Computed values

r2SCAN meta-GGA run on BO4Sb (#141) finished: shear modulus = 139 GPa, Young's modulus = 350 GPa, Poisson ratio = 0.26, density = 6.06 g/cm³, hydrostatic bulk modulus = 233 GPa, universal anisotropy index = 1.0
r2SCAN meta-GGA run on CoN4Zr6 (#63) finished: shear modulus = 125 GPa, Young's modulus = 311 GPa, Poisson ratio = 0.24, density = 7.19 g/cm³, hydrostatic bulk modulus = 200 GPa, universal anisotropy index = 0.06
r2SCAN meta-GGA run on N3NbSr2 (#15) finished: shear modulus = 40.7 GPa, Young's modulus = 104 GPa, Poisson ratio = 0.28, density = 4.85 g/cm³, hydrostatic bulk modulus = 76.9 GPa, universal anisotropy index = 0.35
r2SCAN meta-GGA run on Ba4O10Sc3 (#139) finished: shear modulus = 47.2 GPa, Young's modulus = 124 GPa, Poisson ratio = 0.31, density = 5.35 g/cm³, hydrostatic bulk modulus = 111 GPa, universal anisotropy index = 0.54
r²SCAN+rVV10 run on Sb2ScY (#166) finished: shear modulus = 41.0 GPa, Young's modulus = 103 GPa, Poisson ratio = 0.25, density = 5.74 g/cm³, hydrostatic bulk modulus = 68.8 GPa, universal anisotropy index = 1.1
r²SCAN+U run on CMnNa3O7P (#11) finished: shear modulus = 20.8 GPa, Young's modulus = 56.5 GPa, Poisson ratio = 0.36, density = 3.00 g/cm³, hydrostatic bulk modulus = 63.5 GPa, universal anisotropy index = 7.1; vs experimental value: density 2.98 g/cm³ (sidorenkite, single crystal, calculated from X-ray cell)
r2SCAN meta-GGA run on In2Pt3 (#194) finished: shear modulus = 63.8 GPa, Young's modulus = 167 GPa, Poisson ratio = 0.31, density = 14.4 g/cm³, hydrostatic bulk modulus = 142 GPa, universal anisotropy index = 0.59
r2SCAN meta-GGA run on Ba2IrN2 (#139) finished: shear modulus = 29.3 GPa, Young's modulus = 76.0 GPa, Poisson ratio = 0.30, density = 7.28 g/cm³, hydrostatic bulk modulus = 62.4 GPa, universal anisotropy index = 0.75
r2SCAN meta-GGA run on BSTa2 (#194) finished: shear modulus = 130 GPa, Young's modulus = 320 GPa, Poisson ratio = 0.23, density = 12 g/cm³, hydrostatic bulk modulus = 201 GPa, universal anisotropy index = 0.10
r2SCAN meta-GGA run on Se7Si3Y10 (#12) finished: shear modulus = 51.0 GPa, Young's modulus = 125 GPa, Poisson ratio = 0.23, density = 5.19 g/cm³, hydrostatic bulk modulus = 77.1 GPa, universal anisotropy index = 0.75
r2SCAN meta-GGA run on Al3CrGe2La3 (#189) finished: shear modulus = 50.3 GPa, Young's modulus = 122 GPa, Poisson ratio = 0.21, density = 5.60 g/cm³, hydrostatic bulk modulus = 69.3 GPa, universal anisotropy index = 0.65
r2SCAN meta-GGA run on AgCeMg (#189) finished: shear modulus = 17.0 GPa, Young's modulus = 45.9 GPa, Poisson ratio = 0.35, density = 5.89 g/cm³, hydrostatic bulk modulus = 49.6 GPa, universal anisotropy index = 1.2
r2SCAN meta-GGA run on InNi2Sc4Si4 (#12) finished: shear modulus = 76.1 GPa, Young's modulus = 188 GPa, Poisson ratio = 0.23, density = 4.81 g/cm³, hydrostatic bulk modulus = 117 GPa, universal anisotropy index = 0.36
r2SCAN meta-GGA run on Mn2VZn (#123) finished: shear modulus = 79.3 GPa, Young's modulus = 189 GPa, Poisson ratio = 0.19, density = 6.68 g/cm³, hydrostatic bulk modulus = 102 GPa, universal anisotropy index = 0.65
r2SCAN meta-GGA run on NbCoSn (F-43m) finished: shear modulus = 85.6 GPa, Young's modulus = 220 GPa, Poisson ratio = 0.28, density = 8.62 g/cm³, hydrostatic bulk modulus = 169 GPa, universal anisotropy index = 0.24; vs experimental value: density 8.51 g/cm³ (half-Heusler, polycrystal, 99.86% dense, spark plasma sintered, Archimedes)
r2SCAN meta-GGA run on Al9Ca3Pd2 (#71) finished: shear modulus = 53.1 GPa, Young's modulus = 128 GPa, Poisson ratio = 0.21, density = 3.54 g/cm³, hydrostatic bulk modulus = 72.8 GPa, universal anisotropy index = 0.10
r²SCAN+U run on MnTi2SbO8 (Cmmm) finished: shear modulus = 91.3 GPa, Young's modulus = 238 GPa, Poisson ratio = 0.30, density = 5.11 g/cm³, hydrostatic bulk modulus = 199 GPa, universal anisotropy index = 2.1
r2SCAN meta-GGA run on AsO5V (#14) finished: shear modulus = 42.0 GPa, Young's modulus = 96.6 GPa, Poisson ratio = 0.15, density = 4.01 g/cm³, hydrostatic bulk modulus = 33.4 GPa, universal anisotropy index = 3.0
r²SCAN+rVV10 run on C9H9ClN2O2 (P-1) finished: shear modulus = 6.0 GPa, Young's modulus = 15.9 GPa, Poisson ratio = 0.32, density = 1.62 g/cm³, hydrostatic bulk modulus = 14.0 GPa, universal anisotropy index = 5.1
r²SCAN+rVV10 run on C24H18CuN8O2 (#2) finished: shear modulus = 7.8 GPa, Young's modulus = 20.3 GPa, Poisson ratio = 0.30, density = 1.71 g/cm³, hydrostatic bulk modulus = 15.5 GPa, universal anisotropy index = 3.3
r2SCAN meta-GGA run on MnCu4Zn3 (R-3m) finished: shear modulus = 38.1 GPa, Young's modulus = 104 GPa, Poisson ratio = 0.36, density = 8.29 g/cm³, hydrostatic bulk modulus = 128 GPa, universal anisotropy index = 12
r2SCAN meta-GGA run on HoInMg (#189) finished: shear modulus = 45.4 GPa, Young's modulus = 109 GPa, Poisson ratio = 0.20, density = 6.75 g/cm³, hydrostatic bulk modulus = 59.7 GPa, universal anisotropy index = 0.24
r2SCAN meta-GGA run on Pd4Zn (#166) finished: shear modulus = 57.6 GPa, Young's modulus = 155 GPa, Poisson ratio = 0.35, density = 11.1 g/cm³, hydrostatic bulk modulus = 171 GPa, universal anisotropy index = 1.2
r2SCAN meta-GGA run on Al3Ge2Mg3Zn (#189) finished: shear modulus = 36.9 GPa, Young's modulus = 94.5 GPa, Poisson ratio = 0.28, density = 3.77 g/cm³, hydrostatic bulk modulus = 72.0 GPa, universal anisotropy index = 0.55
r²SCAN+U run on FO11V6 (#5) finished: shear modulus = 110 GPa, Young's modulus = 284 GPa, Poisson ratio = 0.29, density = 4.62 g/cm³, hydrostatic bulk modulus = 220 GPa, universal anisotropy index = 0.94
r²SCAN+rVV10 run on IMgSbSr (#166) finished: shear modulus = 13.1 GPa, Young's modulus = 32.9 GPa, Poisson ratio = 0.26, density = 4.20 g/cm³, hydrostatic bulk modulus = 21.1 GPa, universal anisotropy index = 0.76
r²SCAN+U run on melilite-type Ge2MnO7Sr2 finished: shear modulus = 30.4 GPa, Young's modulus = 81.0 GPa, Poisson ratio = 0.33, density = 4.42 g/cm³, hydrostatic bulk modulus = 80.3 GPa, universal anisotropy index = 0.31
r2SCAN meta-GGA run on GaPd5Y (#123) finished: shear modulus = 48.6 GPa, Young's modulus = 131 GPa, Poisson ratio = 0.34, density = 9.73 g/cm³, hydrostatic bulk modulus = 140 GPa, universal anisotropy index = 0.28
r2SCAN meta-GGA run on Al3Ge2NiZr3 (#189) finished: shear modulus = 70.0 GPa, Young's modulus = 179 GPa, Poisson ratio = 0.27, density = 6.11 g/cm³, hydrostatic bulk modulus = 132 GPa, universal anisotropy index = 0.70
r2SCAN meta-GGA run on AgCo4Ti5 (#123) finished: shear modulus = 70.8 GPa, Young's modulus = 183 GPa, Poisson ratio = 0.29, density = 6.86 g/cm³, hydrostatic bulk modulus = 146 GPa, universal anisotropy index = 0.16
r2SCAN meta-GGA run on La3O7Pt (#63) finished: shear modulus = 55.8 GPa, Young's modulus = 145 GPa, Poisson ratio = 0.30, density = 7.52 g/cm³, hydrostatic bulk modulus = 114 GPa, universal anisotropy index = 0.65
r2SCAN meta-GGA run on Ba5Si2As (I4/mcm) finished: shear modulus = 16.9 GPa, Young's modulus = 42.5 GPa, Poisson ratio = 0.26, density = 4.61 g/cm³, hydrostatic bulk modulus = 28.5 GPa, universal anisotropy index = 0.26